Calculated properties

RbLiZnF6 (P312) / r2SCAN meta-GGA (remark: without LO-TO splitting) / top optical phonon 489 cm-1